Computed values

crystal	symmetry	case	theory	theoretical smallest direct gap [eV]	lab value
wurtzite aluminum antimonide	-	-	PBE0	2.195	AlSb (F-43m): smallest direct gap = 2.22 eV (single crystal, 300 K, p-type, electroreflectance)
PbGe3Se4	No. 6	+3% biaxial strain parallel to (001)	B3LYP	2.022	-
Ge2SiN4	Cc	-3% uniaxial strain along [010]	HSE06	4.362	-
rutile GeO2	P42/mnm	+3% biaxial strain in the (001) plane, other dimensions held	GW (G₀W₀@PBE)	2.389	unstrained GeO2 (rutile, P42/mnm): band gap = 4.68 eV